First-principles data

CaIn$_{4}$Sn$_{4}$ (I4/mmm) by r²SCAN -> density 6.62 g/cm³, energy above competing phases 132 meV/atom, cohesive energy 2.79 eV/atom, states at Fermi level 0.41 per eV per atom